transition-state theory on rev-vdW-DF2//r²SCAN+rVV10 run on clean (111) surface of copper, reaction Hf(NEtMe)4 → Hf(NEtMe)3* + NEtMe* (Hf(NEtMe)4 = tetrakis(ethylmethylamido)hafnium), lateral cell area 1.48 nm², under 10 Pa of gas (remark: this method missed its lab check on sticking probabilities) finished: log10 k_fwd (k_fwd in s⁻¹, adsorbed reactant) at 250 °C = 7.9
transition-state theory on optB88-vdW//r²SCAN+rVV10 run on methylated amorphous SiO2 (a model of SiOCH), with 2.8 Si-CH3 and 1.4 OH per nm², reaction O-H* + Ta(NtBu)(NMe2)3 → O-Ta(NHtBu)(NMe2)3* (Ta(NtBu)(NMe2)3 = (tert-butylimido)tris(dimethylamido)tantalum), 1.45 nm² cell, gas at 10 Pa (remark: r2SCAN+rVV10 missed its lab check on sticking probabilities; one patch of a glass that a learned potential made; the slab may have a lower form; with estimated vibrations) finished: log10 k_fwd (k_fwd in s⁻¹, adsorbed reactant) at 250 °C = 11.3
transition-state theory on ωB97M-V//r²SCAN+rVV10 run on a-Si3N4 with 4.3 NH2/nm² and 4.3 NH/nm², reaction N-H* + Ru(EtCp)(dmpd) → N-Ru(dmpd)* + EtCpH (Ru(EtCp)(dmpd) = (2,4-dimethylpentadienyl)(ethylcyclopentadienyl)ruthenium), lateral cell area 1.16 nm², under 10 Pa of gas (remark: r2SCAN+rVV10 missed its lab check on sticking probabilities; crowded by its periodic images; its edge-sharing tetrahedra may be unusually reactive; one patch of a glass that a learned potential made; the slab has a lower form; with estimated vibrations) finished: log10 k_fwd (k_fwd in s⁻¹, adsorbed reactant) at 250 °C = -11.6
transition-state theory on optB88-vdW//r²SCAN+rVV10 run on clean (0001) surface of ruthenium, reaction Ru(chd)(CO)3 → Ru(chd)(CO)2* + CO* (Ru(chd)(CO)3 = tricarbonyl(1,3-cyclohexadiene)ruthenium) at a full inhibitor layer of butanal (bound by butanal → C4H7O* + ½ H2; 3.8 per nm²), less one molecule per cell,, lateral cell area 1.57 nm², under 10 Pa of gas (remark: not checked against measurements; from a constrained structure, not a true saddle; the inhibitors move aside, over an unknown barrier; the rate leaves out the wait in a deeper state, so may be far too fast; the top may be a constrained point on the way into the layer; with estimated vibrations) finished: log10 k_fwd (k_fwd in s⁻¹, adsorbed reactant) at 250 °C = 5.1
transition-state theory on optB88-vdW//r²SCAN+rVV10 run on clean (110) surface of tungsten, reaction HfCp2Me2 → Hf(C5H5)2Me* + Me* (HfCp2Me2 = bis(cyclopentadienyl)dimethylhafnium) at a full inhibitor layer of bis(dimethylamino)dimethylsilane (bound by SiMe2(NMe2)2 → SiC4H12N* + C2H6N*; 1.3 per nm²), lateral cell area 1.48 nm², under 10 Pa of gas (remark: not checked against measurements; an unconfirmed saddle; the inhibitors move aside, over an unknown barrier; with estimated vibrations) finished: log10 k_fwd (k_fwd in s⁻¹, adsorbed reactant) at 250 °C = -10.7
transition-state theory on optB88-vdW//r²SCAN+rVV10 run on clean TiN(100) surface, reaction Mo(PhEt)2 → C16H19Mo* + H* (by C-H scission, on the surface's metal atoms; Mo(PhEt)2 = bis(ethylbenzene)molybdenum) at a full inhibitor layer of butanal (bound by butanal → C4H7O* + ½ H2; 5.6 per nm²), less one molecule per cell,, lateral cell area 1.78 nm², under 10 Pa of gas (remark: not checked against measurements; from a constrained structure, not a true saddle; with estimated vibrations) finished: log10 k_fwd (k_fwd in s⁻¹, adsorbed reactant) at 250 °C = -9.9
transition-state theory on optB88-vdW//r²SCAN+rVV10 run on amorphous HfO2 with 6.7 OH/nm², reaction [C2H5S]* + Hf(NMe2)4 → NMe2* + [C2H5S]Hf(NMe2)3 (Hf(NMe2)4 = tetrakis(dimethylamido)hafnium) at a full inhibitor layer of ethanethiol (bound by EtSH + OH* → C2H5S* + H2O; 3.3 per nm²), less one molecule per cell,, lateral cell area 1.19 nm², under 10 Pa of gas (remark: not checked against measurements; an unconfirmed saddle; one patch of a glass that a learned potential made; with estimated vibrations) finished: log10 k_fwd (k_fwd in s⁻¹, adsorbed reactant) at 250 °C = -0.3
transition-state theory on rev-vdW-DF2//r²SCAN+rVV10 run on clean (111) surface of platinum, reaction MoCl5 → MoCl5* (between the inhibitors) at a full inhibitor layer of trimethoxy(propyl)silane (bound by Si(nPr)(OMe)3 → SiC6H15O3* + ½ H2; 1.8 per nm²), lateral cell area 1.67 nm², under 10 Pa of gas (remark: not checked against measurements; from a constrained structure, not a true saddle; the adsorbed precursor is ionized, so this holds only at about one per cell; the inhibitors move aside, over an unknown barrier; the top may be a constrained point on the way into the layer; with estimated vibrations) finished: log10 k_fwd (k_fwd in s⁻¹, adsorbed reactant) at 400 °C = 8.8
transition-state theory on ωB97M-V//r²SCAN+rVV10 run on amorphous Al2O3 with 7.2 OH/nm², reaction [C2H2N3]* + Mo(CO)6 → [C2H2N3]Mo(CO)5* + CO at a full inhibitor layer of 1,2,4-triazole (bound by triazole + OH* → C2H2N3* + H2O; 2.7 per nm²), lateral cell area 1.11 nm², under 10 Pa of gas (remark: not checked against measurements; an unconfirmed saddle; one patch of a glass that a learned potential made; the slab has a lower form; with estimated vibrations) finished: log10 k_fwd (k_fwd in s⁻¹, adsorbed reactant) at 250 °C = -3.8
transition-state theory on HSE06-D3(BJ)//r²SCAN+rVV10 run on hydroxylated m-ZrO2(-111) with 4.5 bridging OH/nm², reaction [C6H6N]* + MoCl5 → Cl* + [C6H6N]MoCl4* at a full inhibitor layer of aniline (bound by aniline + OH* → C6H6N* + H2O; 2.3 per nm²), lateral cell area 1.33 nm², under 10 Pa of gas (remark: not checked against measurements; from a constrained structure, not a true saddle; with estimated vibrations) finished: log10 k_fwd (k_fwd in s⁻¹, adsorbed reactant) at 400 °C = 8.4
transition-state theory on optB88-vdW//r²SCAN+rVV10 run on amorphous TiO2 with 4.1 OH/nm², reaction O-H* + HfCpCl3 → O-HfCl3* + CpH (HfCpCl3 = trichloro(cyclopentadienyl)hafnium), lateral cell area 1.46 nm², under 10 Pa of gas (remark: r2SCAN+rVV10 missed its lab check on sticking probabilities; one patch of a glass that a learned potential made; with estimated vibrations) finished: log10 k_fwd (k_fwd in s⁻¹, adsorbed reactant) at 250 °C = 3.5